formula	space group	system	method	remark	result
NaCoCl3	Cmcm	Ca_{Na}, 1 out of 6	DFT (PBEsol)	-	a-axis lattice constant 3.601 angstrom; cell length b 11.89 angstrom; c 8.916 angstrom; mean dopant–neighbour distance over the 8 closest atoms 2.859 angstrom; volumetric strain based on volume per atom -0.381 %
NaTl	Pm-3m	(110) surface, 13.6 Å film	vdW-DF2	doubtful: it includes the strain energy of another functional's geometry	surface energy γ 0.37 J m⁻²
Ta2Mo	Fmmm	-	PET-MAD-S 1.6 (machine-learned potential)	-	Voigt–Reuss–Hill shear modulus 56.76 GPa; Hill-averaged Young's modulus 151.4 GPa; Voigt-Reuss-Hill Poisson ratio ν_VRH 0.334; polycrystalline longitudinal elastic wave velocity vl 3.933 km/s; shear sound speed (polycrystalline) 1.964 km/s; Debye temperature ΘD from the average sound velocity 254.0 K
zinc-blende SiGe	F-43m	(110) surface, 4.0 Å film, hydrogen-capped	HSE06@PBE	-	theoretical smallest direct gap 2.908 eV
(010) ZrTiNbN3 surface	Imm2	t_film = 8.9 Å	DFT (PBE)	-	average nearest-neighbor distance 2.144 angstrom; geometric slab thickness excluding atomic radii 6.844 angstrom; smallest interatomic separation 2.087 angstrom
NiAl	R-3m	-	r2SCAN+rVV10	-	DOS within ~0.2 eV of EF 0.378 states/eV per atom; mean magnitude of the group velocity on the Fermi surface 6.628 10⁵ m/s
Fe3Ni3Au2	P2/m	-	DFT-LDA	-	average bond length from Ni to its 12 closest atoms 2.586 angstrom; average bond length from Au to its 12 closest atoms 2.584 angstrom
(110) half-Heusler MnNiAs surface	-	t_film = 6.0 Å	DFT-LDA	-	WF 4.55 eV